Simulation summary

HISS predicts that an N dangling bond (backed by two Si) near the interface of nitrided SiO2 on Si0.75Ge0.25(110) strained to Si (0.2 Å into the Si0.75Ge0.25 from interface 2) (remark: one site in one model; one charge is only metastable; the defect moves or rebonds away from this site; the same calculation in HSE06 failed its lab check on Si and SiC) has a (0/-1) charge transition level above the VBM of Si₀.₇₅Ge₀.₂₅ of 1.38 eV.
TASK predicts that an O vacancy with added F near the interface of HfO2/SiO2 on Si0.75Ge0.25(001) strained to Si (0.1 Å into the amorphous SiO2 from interface 1, the upper (001) face of Si0.75Ge0.25 against SiO2) (remark: one site in one model; the same calculation in HSE06 missed its lab check) has a (+1/-1) charge transition level above the VBM of Si₀.₇₅Ge₀.₂₅ of 0.20 eV.